First-principles data

| compound | symmetry | case | theory | remark | result |
|---|---|---|---|---|---|
| orthorhombic ZnGa₂As₂ | Cmmm | - | LDA | doubtful: the k-mesh, or the interpolation on it, may be too coarse | electronic DOS in a window of about ±0.2 eV centered on the Fermi energy 0.383 states/eV per atom |
| orthorhombic In₂AlN₃ | Cmc2₁ | +2.25% biaxial (100) strain at constant perpendicular cell length | PBEsol | - | theoretical energy gap 0.40 eV |
| hexagonal Pt₂Ge | P6₃/mmc | - | PET-OMat-S (machine-learned potential) | - | average volume per atom 16.0 Å3/atom |
| Cu2HOI | Pnma | - | PBEsol | - | Debye temperature derived from elastic moduli 193.4 K |